Calculated properties

When WRh3Al2 (space group P4/mmm) is calculated with r²SCAN, the compression modulus is 249 GPa.